First-principles data

Q: What does vdW-DF2 give for rhombohedral Ga$_2$Al$_5$Sb$_7$ (space group R3m, no. 160)?
A: The calculated minimum direct band gap is 0.429 eV.

Task: estimate the PET-MAD-S 1.6 (machine-learned potential) result for tetragonal Ag$_5$F$_4$Br (space group I4/m, no. 87).
Answer: c$_{11}$ 77.64 GPa, c$_{12}$ 68.57 GPa, c$_{13}$ 35.94 GPa, c$_{33}$ 78.06 GPa and c$_{44}$ -4.76 GPa

Task: estimate the r2SCAN result for trigonal SnSi$_4$C$_5$ (space group P3m1, no. 156).
Answer: cell length a 3.176 angstrom, unit-cell parameter c 13.08 angstrom, ρ 4.233 g/cc and avg. NN distance r$_{NN}$ 1.901 angstrom

Task: estimate the PET-OMat-S (machine-learned potential) result for Ba3MnSb2O6 (space group P-3m1) (at 3 GPa).
Answer: V/N 17.6 Å³ per atom

Task: estimate the HSE06 result for trigonal MgTiCl$_6$ (space group P-3, no. 147).
Answer: calculated bandgap energy 3.12 eV

Task: estimate the PBEsol result for orthorhombic Mn$_2$Fe$_3$Sn$_3$ (space group Pmmm, no. 47) (keeping the Mn$_2$Fe$_3$Ga$_3$ lattice).
Answer: electronic density of states near the Fermi level (within about 0.2 eV) 0.751 states/eV per atom, spin polarization ratio near the Fermi energy -47.82 % and maximum local spin moment 2.245 μ_B

Q: What does MGGAC give for monoclinic TiSn$_3$SSe$_7$ (space group Pm, no. 6) (-1.6% (001) biaxial strain) (remark: doubtful: so small a gap may close between the k-points)?
A: The absorption edge at α = 10 μm⁻¹ is 1.313 eV, the reflectance at 589 nm is 28.19 %, the n(589 nm) is 3.081, the optical extinction coefficient at a wavelength of 589 nm is 0.712, the n(193 nm) is 2.319 and the optical extinction coefficient at a wavelength of 193 nm is 2.205.

Q: What does HSE06 give for monoclinic Bi$_3$RuMn$_2$O$_9$ (space group C2/m, no. 12)?
A: The total magnetic moment per atom is 0.64 μ_B/atom.